Computed values

[DFT-HSE06] CuAgZnGeS4 in No. 82: computed band gap = 1.60 eV
[DFT-r2SCAN] Rb3VSe4 in No. 217: hole mass (harmonic mean over directions) = 1.205 m_e
[SG4] Ti6LiZn2Sn3 in No. 12: volume = 16.8 Å³/atom
[DFT-r2SCAN] PtIrAl2 in Fm-3m: density = 13.12 g/cm³, mean distance to the nearest neighbour = 2.627 Å, lattice constant a = 6.067 Å, mean distance from the Ir site to its 8 nearest neighbours = 2.627 Å
[DFT-PBEsol] WSiGe in No. 153: lowest optical phonon at the zone centre (negative if imaginary) = 128.2 cm⁻¹
[SevenNet-l3i5+D3(BJ) (machine-learned potential)] ScCuSTe in No. 12: bulk modulus = 56 GPa
[PET-OMAD-S (machine-learned potential)] LiCdBi in No. 216: formation energy = -0.26 eV/atom
[BEEF-vdW] ordered SnSe1.5S0.5 in No. 42: volume = 26.4 Å³/atom